Calculated properties

α-Al2O3 (R-3c), Ga on Al's site next to a vacancy of O, net spin 1 μB at charge -1 and 0 μB at charge -2
functional: HISS
remark: such barriers missed their lab check, and real ones can be far lower
classical electron capture barrier at charge -1 from the configuration coordinate diagram: 0.00 eV
Marcus electron-capture barrier, q = -1: 0.00 eV

antiferrodistortive strontium titanium trioxide, V<sub>Ti</sub> defect, overall spin moment 1 μB when the defect charge is -1, 0 μB when it is -2, metastable arrangement when it is -2
functional: HSE06
remark: one charge is never the lowest (negative U); depends on the cell's size; may include a distortion of the host itself; from an extrapolated curve; such barriers missed their lab check, and real ones can be far lower
ΔE<sub>b</sub> for hole capture, q = -2 (classical, from potential energy curves along the configuration coordinate): 0.03 eV

β-gallium sesquioxide, (V<sub>O</sub>–Ti<sub>Ga</sub>) defect complex, with the Ga site 6-coordinated by O (⟨d⟩ = 2.00 Å) and the O site 3-coordinated by Ga (⟨d⟩ = 1.87 Å), net spin moment 1 μ_B at q = +2, 0 μ_B at q = +1, q = +2 metastable
functional: HISS
remark: one charge is never the lowest (negative U); the pair isn't bound at some charges; such barriers missed their lab check, and real ones can be far lower
classical electron capture barrier at charge +2 from the configuration coordinate diagram: 0.41 eV
Marcus electron-capture barrier, q = +2: 0.40 eV

m-zirconium(IV) oxide, Ba<sub>Zr</sub> defect, N↑ − N↓ equivalent to 0 μB at q = 0 and 1 μB at q = -1
functional: DD-r2SCAN
remark: one charge is never the lowest (negative U); the carrier changes its orbital on the way; the host also self-traps holes; from an extrapolated curve; such barriers missed their lab check, and real ones can be far lower
ΔE<sub>b</sub> for hole capture, q = -1 (classical, from potential energy curves along the configuration coordinate): 0.07 eV
Marcus barrier for hole capture in charge state -1: 0.13 eV

argutite (germanium(IV) oxide), Os<sub>Ge</sub> defect, N↑ − N↓ equivalent to 3 μB at q = +1 and 2 μB at q = 0
functional: HISS
remark: the spin is unsure; such barriers missed their lab check, and real ones can be far lower
classical electron capture barrier at charge +1 from the configuration coordinate diagram: 1.37 eV
Marcus electron-capture barrier, q = +1: 1.35 eV
ΔE<sub>b</sub> for hole capture, q = 0 (classical, from potential energy curves along the configuration coordinate): 0.65 eV
Marcus barrier for hole capture in charge state 0: 0.63 eV

elemental silicon, C<sub>i</sub> defect, N↑ − N↓ equivalent to 1 μB at q = +1 and 0 μB at q = 0
functional: r²SCAN
remark: such barriers missed their lab check, and real ones can be far lower
classical electron capture barrier at charge +1 from the configuration coordinate diagram: 1.01 eV
Marcus electron-capture barrier, q = +1: 0.95 eV
Marcus barrier for hole capture in charge state 0: 0.01 eV

monoclinic hafnium(IV) oxide, (H<sub>i</sub>–S<sub>O</sub>) defect complex, O site with Hf coordination number 3 and average bond distance 2.08 Å, supercell moment 1 μB for charge 0, 0 μB for charge -1
functional: HSE06
remark: one charge is never the lowest (negative U); the host also self-traps holes; from an extrapolated curve; such barriers missed their lab check, and real ones can be far lower
ΔE<sub>b</sub> for hole capture, q = -1 (classical, from potential energy curves along the configuration coordinate): 0.44 eV

α-quartz silicon(IV) oxide (P3<sub>2</sub>21), (F<sub>i</sub>–Hf<sub>Si</sub>) defect complex, overall spin moment 0 μB when the defect charge is +1, 1 μB when it is 0, metastable arrangement when it is +1
functional: HISS
remark: the same atoms are lower as another defect; a lower electronic state was found; one vibration describes it poorly; from an extrapolated curve; such barriers missed their lab check, and real ones can be far lower
classical electron capture barrier at charge +1 from the configuration coordinate diagram: 0.46 eV

wurtzite GaN (P63mc), Be on Ga's site next to Mg on Ga's site, net spin 1 μB at charge -1 and 0 μB at charge -2
functional: HISS
remark: the pair isn't bound at some charges; such barriers missed their lab check, and real ones can be far lower
classical electron capture barrier at charge -1 from the configuration coordinate diagram: 0.94 eV
Marcus electron-capture barrier, q = -1: 1.13 eV
Marcus barrier for hole capture in charge state -2: 0.07 eV

A-type lanthanum sesquioxide, F<sub>O</sub> defect, O site with La coordination number 6 and average bond distance 2.73 Å, supercell moment 0 μB for charge +1, 1 μB for charge 0
functional: HISS
remark: from an extrapolated curve; such barriers missed their lab check, and real ones can be far lower
classical electron capture barrier at charge +1 from the configuration coordinate diagram: 0.13 eV
Marcus electron-capture barrier, q = +1: 0.15 eV

indium gallium zinc oxide (P2/m), (V<sub>Ga</sub>–Zn<sub>Ga</sub>) defect complex, ordered-cation model, N↑ − N↓ equivalent to 3 μB at q = +1 and 2 μB at q = 0, q = +1 not in its lowest-energy configuration but a metastable one
functional: HSE06
remark: the same atoms are lower as another defect; the carrier changes its orbital on the way; from an extrapolated curve; such barriers missed their lab check, and real ones can be far lower
classical electron capture barrier at charge +1 from the configuration coordinate diagram: 0.52 eV
ΔE<sub>b</sub> for hole capture, q = 0 (classical, from potential energy curves along the configuration coordinate): 0.02 eV

magnesium monoxide, Cr<sub>Mg</sub> defect, N↑ − N↓ equivalent to 2 μB at q = +2 and 3 μB at q = +1
functional: HISS
remark: the carrier changes its orbital on the way; from an extrapolated curve; such barriers missed their lab check, and real ones can be far lower
ΔE<sub>b</sub> for hole capture, q = +1 (classical, from potential energy curves along the configuration coordinate): 0.06 eV